First-principles data

When TaB2F8 in C2/m, #12 (at the lattice parameters of VB2F8) is calculated with r²SCAN+D3(BJ), the mean distance to the nearest neighbour is 1.453 Å and the mean distance from the Ta site to its 6 nearest neighbours is 2.193 Å.